DFT results

| formula | case | theory | remark | result |
|---|---|---|---|---|
| silicon dangling bond (three oxygen neighbors) with added fluorine near the interface between SiO2 and the polar faces of 4H-SiC | depth 4.6 Å in a-SiO2 from interface 1, on Si-face 4H-SiC (0001) | hybrid DFT (HSE06) | one site in one model; the site was built around H, so may be tight; a lower structure may be missing; not checked against measurements | passivation reaction energy (negative if exothermic) exchanging atoms with F2 molecules (Fermi level at mid-gap of 4H-SiC) -5.62 eV; passivation reaction energy (negative if exothermic) from HF, releasing 1/2 H2 (Fermi level at mid-gap of 4H-SiC) -2.72 eV |
| O-vacancy defect with 2 added F near the interface of amorphous SiO2 on amorphous InGaZnO4, model 2 | distance from interface 2 into the amorphous InGaZnO4: 0.5 Å | hybrid DFT (HSE06) | one site in one model; the defect moves or rebonds away from this site; a lower structure may be missing; not checked against measurements | passivation reaction energy (negative if exothermic) exchanging atoms with F2 molecules (Fermi level at mid-gap of amorphous InGaZnO4) -4.80 eV; passivation reaction energy (negative if exothermic) from 2 HF, releasing H2 (Fermi level at mid-gap of amorphous InGaZnO4) 1.01 eV |
| tin on the gallium site with added fluorine near the interface of a-Al2O3 on a-InGaZnO4 | distance from interface 1 into the amorphous InGaZnO4: 6.9 Å | DFT (r2SCAN) | one site in one model; includes a wider rearrangement of the stack; not checked against measurements | passivation reaction energy (negative if exothermic) exchanging atoms with F2 molecules (Fermi level at mid-gap of amorphous InGaZnO4) -2.23 eV; passivation reaction energy (negative if exothermic) from HF, releasing 1/2 H2 (Fermi level at mid-gap of amorphous InGaZnO4) 0.58 eV |